First-principles data

| crystal | symmetry | system | theory | result |
|---|---|---|---|---|
| CoMnPN3 | Cc | transition: Néel | r2SCAN+rVV10 fit to orders | mean-field Néel temperature by the fit to orders 1034 K; Curie-Weiss temperature by the fit to orders -1588 K; magnon bandwidth by the fit to orders 158 meV; magnon speed by the fit to orders 44.4 km/s |
| Mn5O8 | C2/m | transition: Néel | r2SCAN+U fit to orders, mean field | mean-field Néel temperature by the fit to orders 156 K |